Simulation summary

Ru(0001) surface with a (2×2) quarter-monolayer oxygen overlayer at hcp sites and 15.9 subsequently adsorbed chlorine atoms per nm², 1.01 nm² supercell; r²SCAN+rVV10 (remark: a rebuilt layer, which a real surface needn't reach; from a provisional projection); mean Ru–Ru back-bond ICOHP before modification (intact bonds, lifted surface Ru bonded to 6 added Cl): -1.40 eV; post-modification mean ICOHP of intact back-bonds to Ru, for lifted surface Ru bonded to 6 added Cl: -0.92 eV
initially clean RuAl(110) after adsorption of 1.0 N atoms per nm², 1.00 nm² supercell; r²SCAN+rVV10 (remark: from a provisional projection; r2SCAN+rVV10's magnetism here may be an artefact); mean ICOHP in the starting surface of the aluminum–ruthenium back bonds that remain intact, surface Al subsequently bonded to 1 added N: -1.89 eV; post-modification mean ICOHP of surviving back bonds to Ru at surface Al bonded to 1 added N: -1.62 eV